Simulation summary

Within DFT-PBEsol, W2NiPt (space group Cmcm) is found to have an electronic DOS in a window of about ±0.4 eV centered on the Fermi energy of 0.813 states/eV per atom and an energy relative to the ordered Pmmm structure of 11.47 meV atom⁻¹. Within MVS, Ta3NbFe4Co4Ga4 (space group P-43m) is found to have a theoretical E_gap of 0.00 eV.